Computed values

formula, case, theory, remark, result
"hydroxylated monoclinic HfO2(-111), with 2.3 terminal OH and 2.3 bridging OH per nm²", "reaction O-TiCl3* + H2O → O-TiCl2(OH)* + HCl (co-reactant's ligand exchange; following O-H* + TiCl4 → O-TiCl3* + HCl; the grafted Ti is bonded to two O of the surface), 1.31 nm² cell", r2SCAN+rVV10, -, final length of the Ti-O bond formed in the reaction 1.80 Å
"hydroxylated wurtzite ZnO(0001), with 5.6 bridging OH per nm²", "reaction O-H* + Ti(OiPr)4 → O-Ti(OiPr)3* + iPrOH (first ligand exchange), 1.08 nm² cell", r2SCAN+rVV10, the polar slab has an unscreened field, "Ti–O distance for the bond formed in the reaction, in the product 2.12 Å"
GaN(0001) with a 3:1 OH:H2O termination of the top-layer Ga atoms, "reaction O-H* + TiCl4 → O-TiCl3* + HCl (first ligand exchange), 1.05 nm² cell", r2SCAN+rVV10, other bonds change too; the polar slab has an unscreened field, "Ti–O distance for the bond formed in the reaction, in the product 1.78 Å"